DFT results

## graphite (0001), one impact of a neutral 5 eV Ar atom, incident at 60° from the normal, on a line that passes 1.42 Å from C at the top and 1.17 Å from C at the top, slab at 0 K, depths below the host's highest atom, negative above it
r2SCAN molecular dynamics results
remark: the total energy wasn't well conserved; one trajectory, not a mean
ΔPE at 207.9 fs: 0.12 eV

## non-crystalline Zn$_2$SiO$_4$, reaction Si-O + HF → Si-F + H-O of one molecule with one Si-O bond, at one 1.65 Å bond picked as typical, with the attacked Si bonded to 4 O, and the leaving O to 1 Si and 2 Zn at angles of 117° and 134° to the bond
r2SCAN on r2SCAN+rVV10 geometries results
remark: barely checked against measurements; a learned potential made the glass; other bonds change too; probably about 0.2 eV too low, to judge by coupled cluster on molecules; the search is unsure in glasses with a metal; the highest of 3 saddles
reaction barrier measured from the free molecule and the empty glass: 0.97 eV

## amorphous Al$_2$O$_3$ with 7.2 OH/nm², reaction O-H* + Hf(NMe2)4 → O-Hf(NMe2)3* + HNMe2 (Hf(NMe2)4 = tetrakis(dimethylamido)hafnium) at a full inhibitor layer of acetylacetone (enol) (bound by Hacac + OH* → C5H7O2* + H2O; 3.6 per nm²), 1.11 nm² cell
r2SCAN+rVV10 results
remark: not checked against measurements; from a constrained structure, not a true saddle; one patch of a glass that a learned potential made; the slab has a lower form
ΔE‡ relative to the separated reactants: 0.95 eV
E$_{TS}$ − E$_{IS}$, with the adsorbed state as initial state (IS): 1.68 eV

## amorphous In-Ga-Zn oxide (In:Ga:Zn = 2:2:1), Zn atom (bonded to 4 O at 1.89 to 2.15 Å), defect-free, quenched sample 5
LAK on r2SCAN geometries results
remark: such values missed their lab check; a learned potential made the glass; the sign means little, as η is near 1
⁶⁷Zn C_Q: 20.6 MHz

## gas-phase dissociation ZnMe(OiPr)⁺ → Zn(OiPr)⁺ + CH3
ωB97M-V//ωB97X-D3(BJ) results
remark: not checked against measurements
0 K dissociation energy: 2.51 eV

## adsorbed Ru cluster of size n = 6 on an isolated MoS$_2$ monolayer with a 1/16 fraction of S vacancies in its top S plane, lowest form found, unreacted with the surface
GGA-PBEsol results
remark: the same calculation in r2SCAN+rVV10 missed its lab check; each separated part has a vacancy of its own; rests on an intact structure that is metastable against reacting with the surface
fragmentation energy into adsorbed clusters of 4 and 2 atoms: 1.05 eV

## amorphous SiO2 with 4.1 OH per nm², reaction Ru(tmm)(CO)3 → Ru(tmm)(CO)2* + CO (Ru(tmm)(CO)3 = tricarbonyl(trimethylenemethane)ruthenium) at a full inhibitor layer of butanoic acid (bound by nPrCOOH + OH* → C4H7O2* + H2O; 3.4 per nm²), 1.45 nm² cell, gas at 10 Pa
transition-state theory on r2SCAN+rVV10 results
remark: not checked against measurements; one patch of a glass that a learned potential made; the separated products may be too high; the slab has a lower form; with estimated vibrations
E$_a$ for desorption of the gaseous product (Arrhenius, 250 °C): 0.27 eV
log10 of the prefactor of desorption of the gaseous product in s⁻¹ at 250 °C: 15.1
log10 of the first-order rate constant for desorption of the gaseous product in s⁻¹ at 250 °C: 12.6

## PH3 adsorbed on amorphous Si3N4 with 4.3 NH2 and 4.3 NH per nm², coverage 0.86 per nm², intact
rev-vdW-DF2//r2SCAN+rVV10 results
remark: not checked against measurements; one small patch, and a learned potential made the glass; the surface is metastable, as it has a lower form
E$_{ad}$ (negative values indicate attraction to the surface): -0.32 eV

## amorphous WO$_3$ with 4.1 OH/nm² (model of the native oxide on W), H2O adsorbed on a full inhibitor layer of acetic acid (bound by AcOH + OH* → C2H3O2* + H2O; 3.4 per nm²), 1.46 nm² cell
transition-state theory on HSE06-D3(BJ)//r2SCAN+rVV10 results
remark: r2SCAN+rVV10 missed its lab check on layers' densities and losses; one patch of a glass that a learned potential made
molecular desorption activation energy from the local Arrhenius slope at 250 °C: 0.79 eV
log10(k$_{des}$/s⁻¹) for molecular desorption at 150 °C: 7.3
log10(k$_{des}$/s⁻¹) for molecular desorption at 250 °C: 9.1
log10(k$_{des}$/s⁻¹) for molecular desorption at 350 °C: 10.4
log10(k$_{des}$/s⁻¹) for molecular desorption at 450 °C: 11.2

## Ti-doped polar orthorhombic ZrO$_2$ (Pca2₁) with Ti on 6.25% of cation sites, (111) film at +2% biaxial strain, one quasi-random Zr30Ti2O64 cell, single domain, axis 1 the long one and 3 along the polarization as counted from fluorite
r2SCAN+rVV10 results
remark: not checked against measurements
stiffness matrix element C11: 247 GPa
stiffness matrix element C22: 356 GPa
stiffness matrix element C33: 362 GPa
stiffness matrix element C23: 109 GPa
stiffness matrix element C13: 60 GPa
stiffness matrix element C12: 82 GPa

## phosphosilicate glass (PSG) with P:Si = 1:8 (Si$_{32}$P$_4$O$_{74}$ model), reaction Si-O + HF → Si-F + H-O of one molecule with one Si-O bond, at one 1.62 Å bond picked for a low transition state, with the attacked Si bonded to 4 O, and the leaving O to 2 Si at an angle of 132° to the bond
r2SCAN+rVV10 results
remark: the glass is a bond-switching model
ΔZPE of the pre-reaction complex (vs. free molecule + bare glass): 0.07 eV
zero-point energy (ZPE) contribution to the transition state energy, referenced to the isolated molecule and the empty glass: -0.01 eV
ZPE-corrected minus uncorrected reaction energy (both measured from the free gas and the empty glass): 0.11 eV

## Ar + Sn system (two neutral atoms in free space), lowest electronic state found, relative to the separate atoms
scalar-relativistic PBE0 results
remark: not checked against measurements
interaction energy ΔE$_{int}$ at 1.2 Å: 71.51 eV
interaction energy ΔE$_{int}$ at 1.3 Å: 49.48 eV
interaction energy ΔE$_{int}$ at 1.4 Å: 34.11 eV
interaction energy ΔE$_{int}$ at 1.5 Å: 23.43 eV
interaction energy ΔE$_{int}$ at 1.6 Å: 16.07 eV
interaction energy ΔE$_{int}$ at 1.8 Å: 7.559 eV

## the first transition state in the aqueous cleavage of the Si-O bond of Si(OH)3-OB(OH)3⁻ (a cluster model of borosilicate glass) by HF2⁻, 3 further explicit waters, etchant at 1 mol/L, associative path; at this point: Si-F forms
ωB97M-V/SMD//B3LYP-D4 results
remark: continuum solvation is poor at so high a charge
Wiberg bond order (WBO) of the silicon–oxygen bond to the leaving group: 0.72
net atomic charge of the silicon centre from intrinsic atomic orbitals: 1.89 e
IAO atomic charge on the departing O atom: -0.91 e
forming-bond Si–F Wiberg index: 0.23

## *CH$_3$NH$_2$ → *CH$_2$NH$_2$ + *H on the Al/Rh-terminated RhAl(110) facet
harmonic transition-state theory on rev-vdW-DF2 results
remark: this method missed its lab check on barriers
log10 k$_{fwd}$ (s⁻¹) at 200 °C: 3.8
log10 k$_{fwd}$ (s⁻¹) at 300 °C: 5.3
log10 k$_{fwd}$ (s⁻¹) at 400 °C: 6.3
log10 of the reverse reaction rate per site in s⁻¹ at unit coverages and 300 °C: 6.1
log10 of the reaction probability per gas-surface collision at 300 °C: -2.5

## SiH$_3$ on unpassivated, bare Co(0001), coverage 1.19 per nm², intact
vdW-DF2 results
min. d(Si–Co), adsorbate Si to surface Co: 2.29 Å

## gas-phase reaction SiH2(NMe2)2 + HF → SiH2F(NMe2) + HNMe2
PBE0-D3(BJ) results
remark: not checked against measurements; the barrier from the reactants' complex may be much higher
single-step enthalpy barrier at 298 K from separated reactants: -1.4 kJ mol⁻¹
entropic term ΔS‡ of the one-step barrier at 298 K and 1 bar, measured from separated reactants: -156 J/(mol K)

## monoclinic HfO2 in P21/c, Fe on Hf's site, charge 0, spin 2, about C1 symmetry, nucleus: O with 1 Fe at 1.89 Å and 2 Hf at 2.08 to 2.09 Å, 1.89 Å from the atom with the most spin
HSE results
remark: the ground state is unsure
¹⁷O A-tensor eigenvalue of smallest magnitude: 5.15 MHz
¹⁷O principal hyperfine coupling constant (middle by magnitude): -7.18 MHz
largest-magnitude principal value of the ¹⁷O hyperfine tensor: -11.6 MHz
core spin-polarisation contribution to A$_{iso}$(¹⁷O): -2.31 MHz

## aluminum-doped tetragonal Hf$_{0.5}$Zr$_{0.5}$O$_2$ (space group P42/nmc) with Al on 6.25% of its cation sites and compensating vacancies on 1.56% of its O sites, clamped to the polar phase's (111) plane at +3% biaxial strain, in its own lowest orientation, one quasi-random Hf15Zr15Al2O63 cell
HSE06 on r2SCAN+rVV10 geometries results
remark: not checked against measurements; the tetragonal cell is distorted, and is tetragonal only on average
calculated band-gap energy (counting any defect levels): 5.72 eV

## an isolated pair of neutral Mn and Ta atoms, lowest electronic state found, spin-unrestricted
scalar-relativistic r2SCAN results
N↑ − N↓ at 0.3 Å separation: 2
N↑ − N↓ at 0.35 Å separation: 4
N↑ − N↓ at 0.4 Å separation: 4
N↑ − N↓ at 0.45 Å separation: 2
N↑ − N↓ at 0.5 Å separation: 2
N↑ − N↓ at 0.6 Å separation: 2

## gaseous GaHMe2, name: hydridodimethylgallium
ωB97M-V//ωB97X-D3(BJ) results
vertical IE: 9.89 eV

## gas-phase reaction Ge(NMe2)4 + H2S → Ge(NMe2)3(SH) + HNMe2
ωB97M(2)//PBE0-D3(BJ) results
remark: not checked against measurements
ΔrH(298 K): -30.9 kJ mol⁻¹

## (11$\bar{2}$0) 180° domain wall in wurtzite ZnS, the armchair inversion boundary, at +4% biaxial strain across the polar axis
HSE06 on r2SCAN+rVV10 geometries results
remark: not checked against measurements
σ$_{DW}$: 112.1 mJ/m²
domain-wall motion barrier per unit wall area: 104.0 mJ/m²

## monoclinic zirconia, Te-for-O substitution (TeO), on the O site with 4 Zr neighbours at a mean 2.21 Å, net spin 1 μB at charge +5 and 0 μB at charge +4, in a metastable form at charge +5
r²SCAN results
remark: it has rearranged away from the named sites; one charge is never the lowest (negative U); an unsure charge correction; such values missed their lab check
reorganisation energy λ for q = +5, starting at the q = +4 equilibrium geometry: 0.76 eV
Huang–Rhys factor in charge state +5, starting from the geometry of charge state +4: 23
1D effective phonon energy ħΩ, charge +5, +5/+4 CCD: 24 meV
reorganisation energy λ for q = +4, starting at the q = +5 equilibrium geometry: 0.96 eV
Huang–Rhys factor in charge state +4, starting from the geometry of charge state +5: 30
1D effective phonon energy ħΩ, charge +4, +5/+4 CCD: 26 meV

## an O vacancy in amorphous In-Ga-Zn oxide (In:Ga:Zn = 5:1:6), 162-atom sample no. 4
HSE06 (relaxed in HSE06) + transition-state theory with r2SCAN prefactors results
remark: a learned potential made the glass; not checked against measurements
activation energy E$_a$ for diffusion of the defect with charge +2 between 100 and 400 °C: 1.32 eV
log D$_0$ (base 10, D$_0$ in cm²/s) from the Arrhenius relation D = D$_0$ exp(-E$_a$/kT), q = +2, 100 to 400 °C: -1.1